Simulation summary

- NbZn2Sn (P4/mmm, no. 123): PET-MAD-S 1.6 (machine-learned potential) atomic volume 17 Å³ per atom